First-principles data

We ran HSE06 (relaxed in HSE06) on the F_O defect in a-Ga-Zn-O (Ga/Zn = 1/2) (EF = EC, with ½F2 and ½O2 as reference states) (remark: a learned potential made the glass; not checked against measurements; some of its traps are shallow in r2SCAN, and may ionise in a larger cell) and found that its std. dev. of formation energy over sites, q = -1 is 0.45 eV.

We ran DD-RSH-CAM on the Cr interstitial in ordered Mg0.75Cd0.25Te in P-43m, cubic (alloy with an ordered atomic arrangement) (remark: a lower state may be missing; this method missed its lab check on levels) and found that its 300 K emission peak width (FWHM) for capture of a CBM electron by the +2 charge state is 0.31 eV.